formula; space group; theory; result
CrTi2S4; C2/m; r2SCAN; "magnitude of CQ(Ti) 14.4 MHz; highest NQR transition frequency for Ti 3.07 MHz"
CrGa2; P4/mmm; r2SCAN; "magnitude of CQ(Ga) 57.7 MHz; highest NQR transition frequency for Ga 30.7 MHz"